Simulation summary

Calculations on SiH(CH3)3(ads) → SiH(CH3)2(ads) + CH3(ads) on F-covered Ru(0001), initial F coverage 11.8 atoms nm⁻² (1.02 nm² cell) with r²SCAN+rVV10//rev-vdW-DF2 (remark: the same calculation in rev-vdW-DF2 missed its lab check on clean surfaces' barriers; only an estimate, as no saddle converged; the clean surface's value is doubtful) yield a coverage-induced shift of the transition-state energy from its clean-surface value, both relative to the gas phase of 0.72 eV.
Calculations on the reaction CH3CH(CH3)OH* → CH3CH(CH2)OH* + H* on Ir(111) precovered with 1.9 hfac per nm² (1.61 nm² cell, hfac: hexafluoroacetylacetonate) with r²SCAN+rVV10//rev-vdW-DF2 (remark: the same calculation in rev-vdW-DF2 missed its lab check on clean surfaces' barriers; the clean surface's cell may differ in width) yield a coverage-induced shift of the transition-state energy from its clean-surface value, both relative to the gas phase of -0.29 eV.
Calculations on H2O* → OH* + H* on EtCp-precovered Rh(111) (1.9 EtCp/nm²) (1.57 nm² cell) with rev-vdW-DF2 (remark: this method missed its lab check on clean surfaces' barriers; it binds differently on the clean surface; the clean surface's cell may differ in width) yield a coverage-induced shift of the transition-state energy from its clean-surface value, both relative to the gas phase of -0.11 eV.
Calculations on the HCOOH* → COOH* + H* step on Mo(110) with a PhCH3 precoverage of 1.1 nm⁻² (1.75 nm² cell) with r²SCAN+rVV10//rev-vdW-DF2 (remark: the same calculation in rev-vdW-DF2 missed its lab check on clean surfaces' barriers; the barrier may be too high, as the path starts above the reactants' lowest state; the clean surface's cell may differ in width) yield a coverage-induced shift of the transition-state energy from its clean-surface value, both relative to the gas phase of -0.05 eV.